Calculated properties

Q: What does DFT-PBE give for the (110) surface plane of Au in Im-3m (d_slab = 7.0 Å)?
A: The density of electronic states g(E) within roughly 0.2 eV on either side of the Fermi level is 0.319 states/eV per atom.